First-principles data

formula  space group  case  theory  remark  result
ScFePt2  C2/m  -  HISS  -  density of states within about 0.4 eV of the Fermi level 0.238 states/eV per atom; spin polarisation near the Fermi level -30.78 %; largest spin moment on one atom 3.461 μB
HfTaNi4Si4  Cmmm, orthorhombic  at p = 20 GPa  PBEsol  -  calculated band gap 0.00 eV
ScPt2Ag  I4/mmm, tetragonal  -  HSE12s  -  calculated band gap 0.00 eV
ordered Cs0.8K0.2Cl0.2I0.8  Immm, orthorhombic  -  SCAN+rVV10  doubtful: it includes the strain energy of another functional's geometry  formation energy -1.95 eV/atom
Ta4NbW  C2/m, monoclinic  -  PBEsol  -  volume 17.2 Å³/atom
In2GaBP3Sb  Amm2  -  AM05  -  formation energy -0.04 eV/atom
Cd5OSe4  I-4m2  -  SevenNet-l3i5 (machine-learned potential)  without LO-TO splitting  highest zone-center phonon 293 cm-1
AuBr3  P-1, triclinic  -  DD-RSH-CAM  -  calculated smallest direct gap 2.291 eV
NaLi2P  R3m  -  PET-OMat-S (machine-learned potential)  without LO-TO splitting  highest zone-center phonon 460 cm-1
BiSbTe2I2  Pm, monoclinic  -  DSH  -  calculated band gap 1.48 eV
MgZn4Te4Se  I-4  -  PBEsol  -  electron effective mass 0.10 m_e
BaCa2PAs  P4mm  -  PET-MAD-S 1.6 (machine-learned potential)  -  elastic constant C44 15.34 GPa; Poisson's ratio (Hill average) 0.256